crystal  system  functional  remark  thermochemical threshold energy at 0 K [eV]
electron-attachment-induced fragmentation of vapor-phase SiFClI into SiFI⁻ and neutral Cl  -  CCSD(T)//ωB97X-D3(BJ)  not checked against measurements  1.64
electron-attachment-induced fragmentation of vapor-phase SnCl3(NSi2H6) into SnCl2(NSi2H6)⁻ and neutral Cl  -  r2SCAN-D4//ωB97X-D3(BJ)  not checked against measurements  -0.29
gas-phase dissociative electron attachment e⁻ + PdCp(NH2) → PdCp + NH2⁻  -  B2GP-PLYP-D3(BJ)//ωB97X-D3(BJ)  not checked against measurements; a structure keeps a stray imaginary mode  1.80
gas-phase dissociative electron attachment e⁻ + SiCl3(dmp) → SiCl3 + dmp⁻  dmp: 3-dimethylaminopropyl  B2GP-PLYP-D3(BJ)//ωB97X-D3(BJ)  not checked against measurements  3.97
the gas-phase dissociative electron attachment e⁻ + SnI → Sn⁻ + I  -  B2GP-PLYP-D3(BJ)//ωB97X-D3(BJ)  not checked against measurements  1.71
electron-attachment-induced fragmentation of vapor-phase SiH2ClBr into SiHClBr⁻ and neutral H  -  PBE0-D3(BJ)//ωB97X-D3(BJ)  not checked against measurements  1.29
ion-pair dissociation of gaseous FeH into Fe⁺ and H⁻ by electron impact  -  r2SCAN-D4//ωB97X-D3(BJ)  not checked against measurements; a ground state's spin is unsure  9.36
gas-phase dissociative electron attachment e⁻ + GaMe3(CO) → GaMe3⁻ + CO  -  r2SCAN-D4//ωB97X-D3(BJ)  not checked against measurements  0.24
dissociative electron capture by gaseous WO2Cl2 to give WOCl2 + O⁻  -  ωB97M-V//ωB97X-D3(BJ)  not checked against measurements; a ground state's spin is unsure  5.38
dissociative electron capture by gaseous GeCl2Br2 to give GeClBr2 + Cl⁻  -  CCSD(T)//ωB97X-D3(BJ)  not checked against measurements  0.21
gas-phase dissociative electron attachment e⁻ + SnMe3(dmae) → SnMe2(dmae)⁻ (rearranged) + CH3  dmae: 2-dimethylaminoethoxo  ωB97M-V//ωB97X-D3(BJ)  not checked against measurements  1.06
the gas-phase dissociative ionization e⁻ + Si(GeH3)Cl3 → Si(GeH3)Cl2 + Cl⁺ + 2 e⁻  -  B2GP-PLYP-D3(BJ)//ωB97X-D3(BJ)  not checked against measurements  17.42
gas-phase dissociative ionization e⁻ + Si(NEt2)(OMe)3 → Si(OMe)3⁺ + NEt2 + 2 e⁻  -  r2SCAN-D4//ωB97X-D3(BJ)  not checked against measurements  10.17
gas-phase ion-pair formation e⁻ + Pt(acac)2 → Pt(acac)⁺ + acac⁻ + e⁻  acac: acetylacetonato  B2GP-PLYP-D3(BJ)//ωB97X-D3(BJ)  not checked against measurements  9.21
the gas-phase dissociative ionization e⁻ + SnH2I2 → SnHI2⁺ + H + 2 e⁻  -  ωB97M-V//ωB97X-D3(BJ)  not checked against measurements  10.53
gas-phase dissociative electron attachment e⁻ + Ru(allyl)Br(CO)2 → Ru(allyl)(CO)2 + Br⁻  -  B2GP-PLYP-D3(BJ)//ωB97X-D3(BJ)  not checked against measurements  -0.54